DFT results

r2SCAN+rVV10 run on cubic strontium titanium trioxide finished: incompressibility = 194 GPa; vs lab value: bulk modulus = 174 GPa (perovskite, isotropic aggregate)